First-principles data

* amorphous HfSiO4 network, one H2 molecule, at one cell's bottleneck, in a ring of 3 Hf, 2 Si and 5 O atoms, centred 2.06 Å from the nearest atom of the undisturbed glass, closest contact H to O 2.22 Å: r²SCAN+rVV10 (remark: a learned potential made the glass; the top is approximate, as no saddle converged) jump length across the barrier 5.5 Å, greatest start-to-end displacement of an atom of the glass matrix in the activated hop 0.1 Å, hopping barrier for that one jump from its shallower minimum, using coarser settings 0.37 eV, hopping barrier for that one jump from its deeper minimum, using coarser settings 0.62 eV